DFT results

Hg5S4Se in Cm by Stillinger-Weber (force field) → volume per atom 25.7 Å³ per atom